Computed values

## tantalum arsenide (TaAs) [I4_1md, tetragonal]
HSE06 results
lowest q = 0 optical phonon frequency ν_opt (minus sign if imaginary): 127.9 cm^-1

## TiRhCuSn [F-43m, cubic]
PBEsol results
cell volume per atom: 15.1 A^3/atom

## MgCd2PbSSe3 [Pm, monoclinic]
r²SCAN+SOC results
hole eff. mass (directional harmonic avg.): 0.545 m_e

## MnZnP2O7 [C2, monoclinic]
r2SCAN results
heat of formation: -2.26 eV per atom

## SrNbIr2Al [I-4m2]
LAK results
cell volume per atom: 20.6 A^3/atom

## Cu2Co [P-3m1, trigonal]
SevenNet-l3i5 (machine-learned potential) results
cell volume per atom: 11.6 A^3/atom

## CaZnGa2Al [I-4m2, tetragonal], under biaxial strain of +3% in the (001) plane, other dimensions fixed
r2SCAN results
computed VBM–CBM gap: 0.00 eV

## ZrSnS2Te2 [P3m1]
r²SCAN+D3(BJ) results
B_0: 30 GPa

## vacancy-ordered double perovskite cesium hafnium bromide [Fm-3m, cubic], initially I4/m
HSE06 results
computed VBM–CBM gap: 4.38 eV

## InGa5N6 [P31m, trigonal]
PET-OMAD-S (machine-learned potential) results
heat of formation: -0.50 eV per atom

## TiVS2Te2 [P-6m2, hexagonal]
rVV10 results
heat of formation: -0.74 eV per atom

## Hf2ZrPt3Zn3 [Amm2]
PBEsol results
B_0: 167 GPa

## Mg3BN3 [P4/mmm]
PBEsol results
computed smallest direct gap: 0.408 eV

## BeZnS2 [P-4m2], +1.5% biaxial strain in the (001) plane
rSCAN results
cell volume per atom: 17.1 A^3/atom

## Cs2TlInCl4 [P2/m, monoclinic]
PBEsol results
Θ_D (elastic): 128.6 K

## Pb5Se4Te [R-3m], at 8 GPa
HSE06 results
computed VBM–CBM gap: 0.36 eV

## ordered Ga0.4Al0.6P [R3m, rhombohedral], under 4 GPa
PBEsol results
cell volume per atom: 19.5 A^3/atom

## Ba3ZnCdSb4 [Cm, monoclinic]
PBEsol results
B_0: 36 GPa

## Ga3AlN3P [R3m, rhombohedral]
WC results
remark: doubtful: the gap is so narrow that the bands may be inverted
hole eff. mass (directional harmonic avg.): 0.349 m_e

## Ti2SiGe3 [Amm2]
SCAN results
heat of formation: -0.30 eV per atom

## CdBe4S2Se3 [Imm2, orthorhombic]
r2SCAN results
remark: without LO-TO splitting
top zone-centre optical mode: 600 cm^-1

## cubic BaFeO3 [Pm-3m, cubic], under 1.5 GPa
HSE06 results
computed VBM–CBM gap: 0.00 eV

## NbRh2Hg [I4/mmm, tetragonal], ε_biax = -1% in the (001) plane
r2SCAN results
density of electronic states g(E) within roughly 0.2 eV on either side of the Fermi level: 0.406 states/eV per atom
⟨v_F⟩: 5.980 10⁵ m/s
energy relative to the unstrained structure: 2.326 meV atom⁻¹
mean in-plane stress σ_∥ (positive = tensile): -2.305 GPa

## ZrRhAuZn [I-4m2]
PBEsol results
remark: doubtful
basal-plane ρ_e-ph at 300 K: 37.20 μΩ·cm
phonon-induced electrical resistivity in the c direction at 300 K: 95.94 μΩ·cm
electron-phonon coupling constant λ: 0.275
electron mean free path λ (300 K): 31.30 nm